First-principles data

Formula	Space group	Method	Formation enthalpy [eV/atom]	experiment
triclinic copper metavanadate (CuV2O6)	No. 2	HSEsol	-2.06	-
tetragonal MgCu5O8	No. 119	r2SCAN+U	-0.92	-
orthorhombic ordered Ba0.5Ca0.5ZrO3	No. 44	r²SCAN	-3.55	-
trigonal Sn2CuCoZr2	No. 156	r²SCAN	-0.47	-
tetragonal Cu4BaS4	No. 87	r²SCAN	-0.76	-
cubic Sr4H7	No. 215	r²SCAN	-0.58	-
orthorhombic germanium monotelluride (GeTe)	No. 62	r2SCAN+rVV10	-0.01	GeTe (R3m): formation enthalpy -33.5 kJ/mol
cubic Mo3TiN4	No. 221	r²SCAN	-0.58	-
Na2MnO3	C2/m	HSE	-1.72	-
hexagonal MoMgN2	No. 194	r²SCAN	-1.07	-
tetragonal ordered Hf0.8Ti0.2C	No. 87	r²SCAN	-1.03	-
orthorhombic zirconium diarsenide (ZrAs2)	No. 62	r2SCAN+rVV10	-1.00	-
MnFeP2	Pmc21	r²SCAN	-0.50	-
Tm2In3	P4/m	r²SCAN	-0.53	-
orthorhombic magnesium silicon nitride	-	r²SCAN	-1.37	-
orthorhombic ordered Cd0.8Zn0.2O	No. 36	HSE	-1.12	-
rhombohedral scandium carbodiimide (Sc2(CN2)3)	No. 167	r²SCAN	-0.87	-
trigonal GaMn3V2	No. 164	r²SCAN	-0.30	-
cubic Fe17Mn12	No. 217	r²SCAN	0.18	-
orthorhombic NiLaGe3	No. 65	r²SCAN	-0.63	-
double perovskite MoMgBa2O6	-	r²SCAN	-2.89	-
Sc6Ni2Rh	Immm	r²SCAN	-0.46	-
alpha-cesium monoantimonide	-	r²SCAN	-0.62	-
CaV3O8	Cm	r²SCAN	-2.65	-
monoclinic AlMgCaNaSi4O12	No. 5	r²SCAN	-3.10	-
hexagonal AlMn6ScGe5	No. 187	r²SCAN	-0.29	-
NaLiFe2Si4O12	C2	r2SCAN+U	-2.67	-
cubic Hg4Rh	No. 229	r²SCAN	-0.07	-
Cu3SiO4	P4/n	r2SCAN+U+rVV10	-1.45	-
tetragonal InZn2Ti2	No. 139	r²SCAN	-0.24	-
Ti15VO24	P1	r²SCAN	-3.14	-
rhombohedral silver chromium disulfide (AgCrS2)	No. 160	r²SCAN	-0.73	-